{"compound": "Ni₂PdSi₂", "space_group": "I4/mmm", "method": "DFT-PBEsol", "calculated energy gap [eV]": 0.0}
{"compound": "C2H8FN4O4P", "space_group": "Cc", "system": "-2.4% uniaxial strain along [001], other dimensions held", "method": "HSE06+D3", "calculated energy gap [eV]": 6.6}
{"compound": "Cu₂Sr₂O₅", "space_group": "Pbam", "system": "+2.4% strain applied along the [100] axis", "method": "DFT-PBEsol", "calculated energy gap [eV]": 0.0}
{"compound": "CH₄N₂O", "space_group": "Pnma", "method": "r2SCAN+D3(BJ)", "calculated energy gap [eV]": 5.8}